DD-PBE0 predicts that N on O's site in amorphous Ga2O3 (at an O site originally bonded to Ga at 1.90 Å, Ga at 1.90 Å, Ga at 1.98 Å, Fermi level at the conduction band minimum, against ½N2 and ½O2) (remark: a learned potential made the glass; not checked against measurements, and a related check on crystals missed; a single hole may be bound too weakly; one site in one model) has a formation energy of the defect in the 0 charge state of 4.59 eV. RPBE//rev-vdW-DF2 gives adsorbed CH on Al-terminated Al3Ti(110) (remark: the same calculation in rev-vdW-DF2 missed its lab check) a formation energy referenced to gas-phase CH4 and H2 of 1.66 eV. optB88-vdW//rev-vdW-DF2 predicts that Mo(cyclo[CCHCHCHCH])Cp adsorbed on Si-terminated hexagonal MoSi2(10-11) (remark: the same calculation in rev-vdW-DF2 missed its lab check) has a formation energy E_f with respect to solid molybdenum and gaseous CH4 and H2 of 9.79 eV. HISS gives interstitial O in amorphous InGaZnO4 (at a site where it rests at charge 0 as a peroxide ion, with O bonded to Ga at 2.04 Å, Zn at 2.16 Å, In at 2.27 Å, and O bonded to Ga at 2.06 Å, Ga at 2.15 Å, In at 2.42 Å, Fermi level at the conduction band minimum, against ½O2) (remark: a learned potential made the glass; not checked against measurements, and a related check on crystals missed; one site in one model) a formation energy of the defect in the 0 charge state of 0.84 eV and a formation energy of the defect in the -2 charge state of -1.78 eV. rev-vdW-DF2 gives the Al/Rh-terminated RhAl(110) surface with adsorbed Rh(CH3NC(CH3)NCH2) (remark: this method missed its lab check) a formation energy w.r.t. Rh(s) + CH4(g) + NH3(g) + H2(g) of 4.56 eV. r2SCAN+rVV10//rev-vdW-DF2 gives SiCH3 adsorbed on Si-terminated Mo3Si(110) (remark: the same calculation in rev-vdW-DF2 missed its lab check) a formation energy referenced to gas-phase CH4, SiH4 and H2 of -0.53 eV. rev-vdW-DF2 predicts that surface-bound cyclo-CH(SiH)CHCHCHCH on Si-terminated, (210)-oriented TiSi (unit cell with b < c < a) (remark: this method missed its lab check) has a formation energy referenced to gas-phase SiH4, CH4 and H2 of 4.81 eV. rev-vdW-DF2 predicts that the PH2/Cu(111) adsorption system (remark: this method missed its lab check) has a formation energy referenced to gas-phase PH3 and H2 of -0.72 eV. HSE06 (relaxed in HSE06) gives oxygen interstitial (O_i) in a-In-Ga-Zn-O with In:Ga:Zn = 4:2:3 (at a site where it rests at charge 0 as a peroxide ion, with O bonded to Ga at 1.89 Å, Zn at 2.09 Å, and O bonded to Ga at 2.05 Å, Zn at 2.25 Å, In at 2.40 Å, Fermi level at the conduction band minimum, against ½O2) (remark: a learned potential made the glass; not checked against measurements, and a related check on crystals missed; one site in one model) a formation energy of the defect in the 0 charge state of 0.82 eV, a formation energy of the defect in the -1 charge state of 0.95 eV and a formation energy of the defect in the -2 charge state of -0.30 eV. optB88-vdW//rev-vdW-DF2 gives CH2C(CH)CH2 adsorbed on Ru/Si-terminated CsCl-type RuSi(110) (remark: the same calculation in rev-vdW-DF2 missed its lab check) a formation energy referenced to gas-phase CH4 and H2 of 4.30 eV. HISS gives substitutional N at the O site in a-InGaZnO with In:Ga:Zn = 10:1:1 (O site with original O–In bond lengths of 2.15, 2.15, 2.21 and 2.21 Å, EF at the CBM, referenced to ½N2 and ½O2) (remark: a learned potential made the glass; not checked against measurements, and a related check on crystals missed; a single hole may be bound too weakly; one site in one model) a formation energy of the defect in the 0 charge state of 5.14 eV. r2SCAN+rVV10//rev-vdW-DF2 predicts that Al(CH3CH(CH2)CH3)(dmap) adsorbed on Al-terminated θ-CuAl2(001) (dmap: 1-dimethylamino-2-propoxide) (remark: the same calculation in rev-vdW-DF2 missed its lab check) has a reaction energy of formation from solid aluminum and the gases CH4, H2O, NH3 and H2 of 4.79 eV. optB88-vdW//rev-vdW-DF2 predicts that the CH3NHCH2/Ru(10-11) adsorption system (remark: the same calculation in rev-vdW-DF2 missed its lab check) has a formation energy referenced to gas-phase CH4, NH3 and H2 of 0.63 eV. RPBE//rev-vdW-DF2 gives chain-C6 adsorbed on Ir(211) (chain-C6: a chain of bare carbon atoms) (remark: the same calculation in rev-vdW-DF2 missed its lab check) a formation energy referenced to gas-phase CH4 and H2 of 11.40 eV. r²SCAN predicts that substitutional Cl at the O site in a-InGaZnO with In:Ga:Zn = 2:3:1 (in place of an O atom that was bonded to Ga at 1.84 and 1.87 Å and In at 2.07 Å, Fermi level at the bottom of the conduction band, with 1/2 Cl2 and 1/2 O2 as references) (remark: a learned potential made the glass; not checked against measurements; one site in one model; the ion has left its site, so it's more like an interstitial near a neutral vacancy; includes a lasting rearrangement of the glass) has a formation energy of the defect in the -1 charge state of 3.50 eV. HISS gives interstitial H near the interface of amorphous HfO2 on amorphous InGa3Zn2O8 (4.9 Å into the amorphous InGa3Zn2O8 from interface 1, bonded to 1 O at charge +1, bonded to 1 Ga + 1 Zn at charge -1, Fermi level at the VBM of amorphous InGa3Zn2O8, against H2 molecules) (remark: one site in one model; its depth differs with its charge; not checked against measurements) a formation energy, charge state +1 of -4.15 eV.